Crystal	Space group	Case	Functional	Remark	Separation of the closest pair of atoms [Å]
hafnium titanium oxide HfTiO4	C2/m	-	DFT (PBE)	-	1.817
trigonal Te	P3121	(0001) surface, 9.9 Å film	DFT (PBEsol)	doubtful	2.731
Ge3 Se1 Sn2 Te4	Cm	-	DFT (PBEsol)	-	2.570
indium gallium arsenide In2GaAs3	Cc	-	DFT (PBEsol)	-	2.458
O6 Si2 Ti1	C2/c	-	DFT (PBE)	-	1.623
C3 Hf2 N3 Zr4	C2/m	-	DFT (PBE)	-	2.258
iron nickel silicide FeNiSi2	P21	-	DFT (PBE)	-	2.286
baddeleyite (ZrO2)	-	-	r2SCAN meta-GGA	-	2.056